Computed values

| compound | symmetry | case | theory | remark | Y 3d XPS chemical shift vs. the equivalent site in the defect-free crystal [eV] | Y 3d core-level shift with respect to the site-averaged pristine bulk value [eV] |
|---|---|---|---|---|---|---|
| cubic Y2O3 | Ia-3 | Ge on Y's site next to N on O's site, charge 0, on the Y site with 6 O at 2.25 to 2.33 Å, atom: Y with 5 O at 2.17 to 2.41 Å and 1 N at 2.44 Å, 2.4 Å from the defect | HSE06 ΔSCF on r2SCAN geometries | such values missed their lab check, which had only other elements | -0.34 | -0.37 |